First-principles data

[HSE06 ΔSCF on r2SCAN geometries] reduced-density amorphous InGaZnO4 (ρ = 4.75 g cm⁻³), O atom (neighbours Ga at 1.81 Å (which has 4 O), In at 2.12 Å (6 O), In at 2.15 Å (6 O); 1.58 Å from the defect) at an O vacancy (charge +2; the missing O was bonded to 3 In and 1 Ga; nearest metals In at 2.0 Å, Ga at 2.2 Å, In at 2.4 Å, In at 2.8 Å and Zn at 3.5 Å) (remark: not checked against measurements; a learned potential made the glass; without the cell's charged background, about 0.2 eV higher per unit of positive charge): O 1s core-level binding energy shift relative to the O average in the defect-free film = -0.28 eV
[HSE06 ΔSCF on r2SCAN+rVV10 geometries] dried amorphous SiO2 substrate with exposed, strained silicon sites and 1.4 × 10¹⁴ free OH groups per cm², O atom (bonded to C, and to Si of the surface) of intact adsorbed EtCOOH, surface coverage 0.69 nm⁻² (remark: not checked against measurements; one small patch, and a learned potential made the glass; the surface is metastable, as it has a lower form; at best metastable, as a reacted form is lower): core-level O 1s binding-energy shift (relative to O bonded to C in gaseous EtCOOH) = 1.68 eV
[LAK ΔSCF on r2SCAN geometries] TiN(001)/amorphous HfO2/TiN(001) with an excess of 5.2 O atoms nm⁻², O atom (bonded to 3 Hf at 2.08 to 2.21 Å; 2.0 Å from the defect's centre; 5.0 Å into the amorphous HfO2 from the electrode's outer plane) at an O vacancy (4.2 Å into the amorphous HfO2 from the electrode's outer plane) in a stack (remark: atoms' shifts narrowly missed their lab check; one small model of the interface; the stack has a lower, rebuilt form; includes a wider rearrangement of the stack): XPS binding-energy shift of O 1s from the same atom's defect-free value = -0.09 eV
[HSE06 ΔSCF on r2SCAN geometries] amorphous In-Ga-Zn oxide (In:Ga:Zn = 4:2:3), O atom (neighbours Zn at 1.88 Å (which has 4 O), In at 2.05 Å (4 O), In at 2.17 Å (6 O); 2.76 Å from the defect) at interstitial H (charge -1; as H on metal; nearest metals In at 2.0 Å, In at 2.0 Å, In at 2.3 Å, Zn at 3.0 Å and Zn at 3.0 Å) (remark: not checked against measurements; a learned potential made the glass; usually not the lowest form at this charge; includes a lasting rearrangement of the glass; without the cell's charged background, about 0.2 eV higher per unit of positive charge): O 1s core-level binding energy shift relative to the O average in the defect-free film = -0.85 eV
[PBEsol ΔSCF on r2SCAN geometries] cubic In2O3, C-on-O substitution, charge +2, atom: O with 1 C at 1.28 Å and 2 In at 2.34 to 2.39 Å, 1.3 Å from the defect (remark: such values missed their lab check; less sure, as charge may have moved towards the hole): change in oxygen 1s binding energy from its perfect-crystal value = 3.31 eV
[HSE06 ΔSCF on HSE06+D3(BJ) geometries] amorphous Al2O3/monolayer MoS2 stack, O atom (bonded to 1 H at 0.95 Å and 1 Al at 1.72 Å with an angle of 125°; 0.9 Å into the amorphous Al2O3 from the interface) in a stack (remark: atoms' shifts narrowly missed their lab check; one small model of the interface): EB − ⟨EB⟩ for O 1s (average taken inside the amorphous Al2O3) = 0.78 eV
[HSE06 ΔSCF on r2SCAN geometries] amorphous Ga2O3 (a-Ga2O3), O atom (of those within 4 Å) whose 1s level changes most at interstitial H (charge -1) (remark: not checked against measurements; a learned potential made the glass; without the cell's charged background, about 0.2 eV higher per unit of positive charge; some sites aren't minima in HSE06; some sites include a lasting rearrangement of the glass; most sites probably have a lower form): O 1s core-level shift (CLS) averaged over 16 sites and referenced to the mean O binding energy in the defect-free film = -0.39 eV, lowest O 1s core-level shift among 16 sites, relative to the mean O 1s binding energy of the defect-free film = -1.44 eV, O 1s core-level binding energy shift relative to the O average in the defect-free film (maximum over 16 sites) = 0.60 eV
[PBEsol ΔSCF on r2SCAN+rVV10 geometries] bare Cu(111) surface, O atom (bonded to H and C, and to Cu of the surface) of intact adsorbed EtOH, surface coverage 1.14 nm⁻² (remark: not checked against measurements): core-level O 1s binding-energy shift (relative to O bonded to H and C in gaseous EtOH, after adding the adsorbate-free surface's work function) = -0.87 eV